With HSE06 (relaxed in HSE06), we obtain for interstitial O in amorphous In-Ga oxide (In:Ga = 3:1) (at a site where it rests at charge 0 as a peroxide ion, with O bonded to In at 2.20 Å, In at 2.24 Å, and O bonded to Ga at 1.89 Å, In at 2.14 Å) (remark: a learned potential made the glass; not checked against measurements, and a related check on crystals missed; one site in one model) a transition level below conduction band (0/-1) of 0.34 eV, a transition level below conduction band (-1/-2) of 0.85 eV, a transition level above valence band (0/-2) of 1.74 eV, a transition level above valence band (0/-1) of 1.99 eV and a transition level above valence band (-1/-2) of 1.48 eV.
With r²SCAN, we obtain for N on O's site in amorphous In-Ga-Zn oxide (In:Ga:Zn = 1:4:1) (at an O site originally bonded to Ga at 1.83 Å, Ga at 1.92 Å, Ga at 2.15 Å) (remark: a learned potential made the glass; not checked against measurements, and a related check on crystals missed; a single hole may be bound too weakly; one site in one model) a transition level below conduction band (0/-1) of 1.01 eV and a transition level above valence band (0/-1) of 0.82 eV.
With HISS, we obtain for H_i in a-In-Ga-Zn-O (In:Ga:Zn = 2:2:1) (168-atom sample no. 1) (remark: a learned potential made the glass; not checked against measurements) a transition level below conduction band (+1/-1, between each charge's most stable site, counting only the hydride at -1) of -0.68 eV and a transition level below conduction band (+1/-1, between each charge's most stable site) of -0.46 eV.
Calculations on interstitial O in amorphous In-Ga oxide (In:Ga = 1:1) (mean over sites) with DD-PBE0 (remark: a learned potential made the glass; not checked against measurements, and a related check on crystals missed) yield a transition level below conduction band (0/-2) of 1.34 eV and a transition level above valence band (0/-2) of 2.25 eV.
With HISS, we obtain for the O2 interstitial in amorphous InGaZnO4 with a low mass density of 4.75 g cm⁻³ (at a site beside a void where it rests at charge 0 as a triplet O2 molecule, with O bonded to no metal, and O bonded to no metal) (remark: a learned potential made the glass; not checked against measurements, and a related check on crystals missed; one site in one model) a transition level below conduction band (0/-2) of 0.29 eV, a transition level below conduction band (0/-1) of 0.43 eV and a transition level below conduction band (-1/-2) of 0.15 eV.
Calculations on N on O's site in amorphous In-Ga-Zn oxide (In:Ga:Zn = 3:1:1) (at an O site originally bonded to Ga at 1.87 Å, In at 2.18 Å, In at 2.25 Å, In at 2.30 Å) with HISS (remark: a learned potential made the glass; not checked against measurements, and a related check on crystals missed; one site in one model) yield a transition level below conduction band (+1/-1) of 1.40 eV and a transition level above valence band (+1/-1) of 1.72 eV.
With r²SCAN, we obtain for interstitial O in non-crystalline In-Zn oxide of metal ratio In:Zn = 5:1 (at a site where it rests at charge 0 as a peroxide ion, with O bonded to In at 2.12 Å, In at 2.19 Å, and O bonded to In at 2.18 Å, In at 2.42 Å) (remark: a learned potential made the glass; not checked against measurements, and a related check on crystals missed; the RPA puts such levels lower in energy; one site in one model) a transition level below conduction band (0/-2) of 0.20 eV.
With HSE06, we obtain for V_O in a-Ga2O3 (180-atom sample no. 7) (remark: a learned potential made the glass; not checked against measurements; the RPA puts such levels lower in energy; corrected for the glass's own relaxation) a transition level below conduction band (+2/0, between each charge's most stable site) of 0.23 eV.
Calculations on interstitial H in amorphous In-Ga-Zn oxide (In:Ga:Zn = 2:1:1) (mean over sites) with r²SCAN (remark: a learned potential made the glass; not checked against measurements; the RPA puts such levels lower in energy) yield a transition level below conduction band (+1/-1, counting only the hydride at -1) of -1.17 eV.
Calculations on W adsorbed on free-standing single-layer h-BN with rev-vdW-DF2 (remark: the conduction band edge is a weakly bound state; such values missed their lab check) yield a transition level below conduction band (+1/0) of 3.34 eV and a transition level below conduction band (0/-1) of 0.56 eV.
Calculations on an interstitial O2 molecule in amorphous In-Ga-Zn oxide (In:Ga:Zn = 5:1:3) (at a site beside a void where it rests at charge 0 as a triplet O2 molecule, with O bonded to Zn at 2.40 Å, In at 2.62 Å, and O bonded to no metal) with r²SCAN (remark: a learned potential made the glass; not checked against measurements, and a related check on crystals missed; one site in one model; in a larger cell the conduction band may take its electrons) yield a transition level below conduction band (0/-1) of 0.18 eV and a transition level below conduction band (-1/-2) of 0.07 eV.
Calculations on H_i in a-In-Ga-Zn-O (In:Ga:Zn = 3:2:1) (mean over sites) with DD-PBE0 (remark: a learned potential made the glass; not checked against measurements; some of its traps are shallow in r2SCAN, and may ionise in a larger cell) yield a transition level below conduction band (+1/-1) of -0.43 eV and a transition level below conduction band (+1/-1, after any downhill hop at each charge) of -0.43 eV.